With r2SCAN+rVV10, we obtain for an Al adatom on Rh(111) (remark: this method missed its lab check on barriers; the slab's magnetism may be an artefact) a ΔE_hop, easy direction of 0.212 eV.

Calculations on Al/Pt(111) (single adatom, 1.5% biaxial tensile strain) with DFT-PBEsol (remark: not checked against measurements) yield a ΔE_hop, easy direction of 0.257 eV.

With RPBE, we obtain for a single Ta adatom on Mo(110) with both in-plane lattice constants reduced by 3% (remark: not checked against measurements) a ΔE_hop, easy direction of 0.482 eV.

Calculations on a P adatom on Al(111) with r2SCAN+rVV10 (remark: this method missed its lab check on barriers) yield a ΔE_hop, easy direction of 0.379 eV.

With HSE06//r2SCAN+rVV10, we obtain for a single Cu adatom on monolayer h-BN under 1.5% of biaxial tension (remark: the same calculation in r2SCAN+rVV10 missed its lab check on barriers) a ΔE_hop, easy direction of 0.075 eV.

Calculations on Co/Pd(2 ML)/Ru(0001) (single adatom, pseudomorphic film) with DFT-PBEsol (remark: not checked against measurements; the added element's arrangement is assumed) yield a ΔE_hop, easy direction of 0.122 eV.

Calculations on one Ni adatom on unpassivated Si(100) with buckled Si–Si dimers in a p(2×2) arrangement with DFT-PBEsol (remark: the same calculation in r2SCAN+rVV10 missed its lab check on barriers; the adatom is metastable, as it's lower once it enters or rearranges the surface; it may sink or react before it hops; it lies within the top layers, so is no ordinary adatom) yield a ΔE_hop, easy direction of 0.720 eV.

With r2SCAN+rVV10, we obtain for a Bi adatom on Ir(100) (remark: this method missed its lab check on barriers) a ΔE_hop, easy direction of 0.979 eV.

With HSE06//r2SCAN+rVV10, we obtain for an isolated C adatom on a 1T-ZrS2 monolayer (remark: the same calculation in r2SCAN+rVV10 missed its lab check on barriers; the adatom is metastable, as it's lower once it enters or rearranges the surface; it may sink or react before it hops) a ΔE_hop, easy direction of 1.563 eV.

Calculations on a single Co adatom on the Ta_0.75Cu_0.25 top layer of Ta(110) with RPBE (remark: not checked against measurements; the adatom is metastable, as it's lower once it enters or rearranges the surface; functionals disagree on its spin; the added element's arrangement is assumed) yield a ΔE_hop, easy direction of 0.750 eV and an energy barrier for the exchange mechanism with a surface atom of 0.622 eV.

With RPBE, we obtain for a N adatom on Nb(100) (remark: the same calculation in r2SCAN+rVV10 missed its lab check on barriers) a ΔE_hop, easy direction of 1.577 eV.